crystal	system	functional	remark	photoluminescence linewidth at 0 K for recombination of a conduction-band electron with the defect in charge state -2 [eV]
monoclinic HfO2	(Ba_Hf + H_i) complex, net spin 1 μB at charge -2 and 0 μB at charge -3	HSE06 hybrid DFT	one charge is never the lowest (negative U); such values missed their lab check	0.67